La8Rh5Ag (space group I-4) by HSE06 -> density of states within about 0.4 eV of the Fermi energy 0.467 states/eV per atom
CuO<sub>4</sub>S (space group No. 112), substitutional Cl on the O site (Cl<sub>O</sub>), substituted fraction x = 1/16 by PBEsol -> density of states within about 0.4 eV of the Fermi energy 0.376 states/eV per atom, spin polarisation near the Fermi level -30.03 %, total spin moment m<sub>s</sub> of the cell 0.998 μ_B, highest spin magnetic moment among all atomic sites 0.471 μ_B
VW2MoSi8 (space group P4/mmm), neutral Si-on-Mo antisite, 48-atom cell by r2SCAN -> density of states within about 0.4 eV of the Fermi energy 0.244 states/eV per atom
Al<sub>3</sub>CoSc<sub>2</sub> (space group No. 194), substitutional Ni on the Co site (Ni<sub>Co</sub>), 25% Ni-doped by vdW-DF3-opt2 -> density of states within about 0.4 eV of the Fermi energy 0.791 states/eV per atom
GePt<sub>2</sub>Y (space group No. 194) by r2SCAN+rVV10 -> density of states within about 0.4 eV of the Fermi energy 0.360 states/eV per atom
CMoTi (space group No. 160), substitutional S on the C site (S<sub>C</sub>) (site 2 of 2), substituted fraction x = 1/8 by MS-B86bl -> density of states within about 0.4 eV of the Fermi energy 0.698 states/eV per atom
Mg<sub>2</sub>Pt (space group No. 140), substitutional Tl on the Mg site (Tl<sub>Mg</sub>), substituted fraction x = 1/16 by HSE06 -> density of states within about 0.4 eV of the Fermi energy 0.277 states/eV per atom
A15 V3Si (space group Pm-3n), Pb substituting for Si, 25% Pb by SCAN+rVV10 -> density of states within about 0.4 eV of the Fermi energy 1.067 states/eV per atom